Within ωB97M(2) with measured sublimation enthalpies, the W(CH₃)₆/CH₃OH process for W, W(CH₃)₆(g) + 3 CH₃OH(g) → W(s) + 3 HCHO(g) + 6 CH₄(g) (remark: the same calculation in ωB97M-V missed its lab check) is found to have an enthalpy of reaction at 298 K of -4.20 eV.
the reaction TiCpCl3(g) + 3 SiH4(g) → TiSi2(s) + CpH(g) + SiCl2(g) + 5 H2(g) + HCl(g) was studied in CCSD(T) with measured sublimation enthalpies and rev-vdW-DF2's formation energy of the solid, where its enthalpy of reaction at 298 K equals 2.30 eV.
the reaction Ir(hfac)(CO)2(g) + 9/7 (CH3)3CNH2(g) → Ir(s) + 24/7 C2H2(g) + 9/7 HCN(g) + 4 CO(g) + 1/2 H2(g) + 6 HF(g) (hfac: hexafluoroacetylacetonate) was studied in ωB97M(2) with measured sublimation enthalpies (remark: the same calculation in ωB97M-V missed its lab check), where its enthalpy of reaction at 298 K equals 10.60 eV.
the reaction Ru(C2H5)Cp(CO)2(g) + 71/8 O2(g) → Ru(s) + 9 CO2(g) + 13/4 H2(g) + 7/4 H2O(g) was studied in CCSD(T) with measured sublimation enthalpies, where its enthalpy of reaction at 298 K equals -38.48 eV.
the reaction MoH2Cp2(g) + 13 O2(g) → Mo(s) + 10 CO2(g) + 6 H2O(g) was studied in CCSD(T) with measured sublimation enthalpies, where its enthalpy of reaction at 298 K equals -58.40 eV.